compound	symmetry	case	functional	remark	E_surf [J m⁻²]
Al3 Co7	#12	(101) face	r²SCAN	-	2.23
Se4 Te1	#9	(001) face	r2SCAN+rVV10	may be polar	0.26
Ir1 Pt3 Sb4	#164	(11-20) face	r²SCAN	-	0.80
CsYbGaSe3	Cmcm	(130) surface	r²SCAN	perhaps lowered by a distortion	0.26
La1 N4 Zr2	#62	(001) face	r²SCAN	-	1.05
N3 O1 Zr4	#221	(310) face	r²SCAN	-	1.92
Ge13 Lu3 Ru4	#223	(110) face	r²SCAN	-	1.13
Hf2ZrO6	P42/mnm	(103) surface	r²SCAN	-	1.57
Ni2 Ru1 Ta1	#63	(010) face, no spin	GGA-PBEsol	-	2.97
B7 F64 Mn1 Sb7 W1	#35	(001) face	r2SCAN+rVV10	-	0.11
Li1 O2 Y1	#166	(01-12) face	r²SCAN	perhaps lowered by a distortion	0.92
Ba1 La2 O5 Zn1	#140	(101) face	r²SCAN	-	1.04
C2 Mo2 Nb1 O2	#164	(0001) face	r²SCAN	-	0.05
As2 Cd1	#98	(411) face	r2SCAN+rVV10	-	0.70
ZrTe	I41md	(105) surface	r2SCAN+rVV10	-	1.35
ordered Cd0.25Zn0.75S	#31	(110) face	r2SCAN+rVV10	-	0.61
HoOF	Pnma	(301) surface	r²SCAN	-	1.07
Ga1 Ni1 Sb1	#216	(210) face, no spin	r²SCAN	-	0.83
ordered MgTe0.5S0.5	#62	(110) face	r²SCAN	-	0.38
Mg5RhPd5Pb	I-4m2	(116) surface	r²SCAN	-	1.12
Ag1 F8 In1 Zr1	#9	(100) face	r²SCAN	-	0.36
Heusler HoPd2Sn	-	(331) face	r²SCAN	-	1.27
B5 Pb1 Zr3	#164	(0001) face	r²SCAN	-	0.18
Cu1 Ga3 Nd2	#44	(112) face	r²SCAN	-	1.06